amorphous SiO2 with 4.1 OH per nm², reaction O-H* + AsH3 → O-AsH2* + H2, 1.45 nm² cell by r²SCAN+rVV10 (remark: one patch of a glass that a learned potential made; the slab has a lower form) => length of the new As-O bond in the product 1.83 Å
Y$_{2}$MgCu$_{2}$ [P4/mbm], geometry optimized at the r²SCAN level by PBEsol + Boltzmann transport with a constant mean free path (remark: the same calculation in r2SCAN missed its lab check; the mean Hall coefficient's sign depends on the scattering that is assumed) => ordinary Hall coefficient for B ∥ a and ω$_{cτ}$ ≪ 1 at 295 K (R$_{H}$ < 0 for electrons) -0.173 ×10⁻¹⁰ m³/C, ordinary weak-field Hall coefficient at 295 K with the field along the c axis (negative for electron-like carriers) 0.051 ×10⁻¹⁰ m³/C, ordinary R$_{H}$ at 295 K (low-field limit, directional average, negative if electron-like) -0.098 ×10⁻¹⁰ m³/C
gaseous Ru(acac)2(CO)2, acac: acetylacetonate by ωB97X-D3(BJ) => permanent dipole moment 2.99 D
Mo(110) (clean surface), O atom (bonded to C and Si, and to Mo of the surface) of intact adsorbed SiMe3(OEt), surface coverage 0.89 nm⁻² by r²SCAN+rVV10 => O–C bond length 1.45 Å, O–Si bond length 1.71 Å, length of the O-Mo bond to the substrate 2.36 Å, height z (z = 0 at the top heavy atom of the adsorbate-free surface) 2.5 Å
c-C5H5(a) + O(a) → c-[CCHCHCHCH](a) + OH(a) on W(110) by r²SCAN+rVV10//rev-vdW-DF2 (remark: not checked against measurements) => surface reaction energy ΔE, each adsorbate in its own cell 0.96 eV
interstitial F at the metastable form of the coincidence interface of Al-terminated θ-CuAl2(001) with Ta-terminated WC-type TaN(0001), Γ = 1/1.08 atoms/nm², 3:15 interface supercell, twisted by 15°, TaN lattice strained 0.1% and -3.7% by r²SCAN (remark: this method missed its lab check; an idealized interface, with no sites tried inside the TaN; the clean interface may be only metastable; the host has moments that may be an artifact; the conductor would break within itself first; the fracture surfaces are metastable) => free-surface minus interface segregation energy per solute atom (Rice-Wang, negative = embrittling), with the solute on the TaN fracture surface -1.09 eV, shift in the work of separation per unit interface area due to segregation, for cleavage leaving the solute on TaN -0.16 J m⁻²
bare Cu(111), reaction SiH3(NiPr2) → SiH2(NiPr2)* + H* (SiH3(NiPr2) = (diisopropylamino)silane) at a full inhibitor layer of aniline (bound by aniline → C6H6N* + ½ H2; 5.4 per nm²), less one molecule per cell,, 1.48 nm² cell, gas at 10 Pa by transition-state theory on r²SCAN+rVV10 (remark: not checked against measurements; from a constrained structure, not a true saddle; with estimated vibrations) => log10 of the first-order pre-exponential factor for reaction of the adsorbed species in s⁻¹ at 250 °C 12.4, log10 of the first-order rate constant for reaction of the adsorbed species, in s⁻¹, at 250 °C -7.2
LaF3(0001), ligand transfer F* + SiCl(CH3)3 → Cl* + SiF(CH3)3, which hands Cl to a top La atom (originally bonded to 9 F), 1.33 nm² cell by r²SCAN+rVV10 (remark: not checked against measurements) => E$_{ads}$ of the reactant prior to reaction (more negative = stronger binding) -0.63 eV, reaction energy from the separated reactants to the separated products -0.55 eV, reaction energy from the separated reactants to the adsorbed products, before desorption -0.30 eV
SiH$_{2}$Cl$_{2}$ adsorbed on the hydroxylated monoclinic ZrO$_{2}$ (-111) surface (4.5 bridging OH/nm²), adsorbed without dissociation, 0.75/nm² by ωB97M-V//r²SCAN+rVV10 (remark: not checked against measurements; at best metastable, as a reacted form is lower in r2SCAN+rVV10; a bond of the surface opens) => adsorption energy E$_{ads}$ (negative = exothermic) -1.90 eV
single O vacancy in the near-interface region of an amorphous Al$_{2}$O$_{3}$/(-201)-oriented β-Ga$_{2}$O$_{3}$ structure, at a depth of 0.7 Å in amorphous Al$_{2}$O$_{3}$ from interface 2, with 2 Al and 2 Ga nearest neighbors by r²SCAN (remark: one site in one model; a metastable level in HSE06; the same calculation in HSE06 missed its lab check) => charge transition level (CTL) +1/0 with the β-Ga$_{2}$O$_{3}$ VBM set to zero 2.83 eV
an interstitial O2 molecule in amorphous In-Ga-Zn oxide (In:Ga:Zn = 2:1:2), at a site beside a void where it rests at charge 0 as a triplet O2 molecule, with O bonded to Zn at 2.35 Å, and O bonded to In at 2.56 Å by HSE (remark: a learned potential made the glass; not checked against measurements, and a related check on crystals missed; one site in one model) => (0/2-) level's depth below the conduction band minimum 0.51 eV, (0/1-) level's depth below the conduction band minimum 0.59 eV, (1-/2-) level's depth below the conduction band minimum 0.42 eV
free pair of neutral bromine and ruthenium atoms, lowest state identified, atoms colliding head-on, vs. initial relative kinetic energy by scalar-relativistic r²SCAN (remark: not checked against measurements) => distance of closest approach at 1 eV 1.798 Å, distance of closest approach at 3 eV 1.727 Å, distance of closest approach at 10 eV 1.580 Å, distance of closest approach at 30 eV 1.379 Å, distance of closest approach at 100 eV 1.124 Å, distance of closest approach at 300 eV 0.890 Å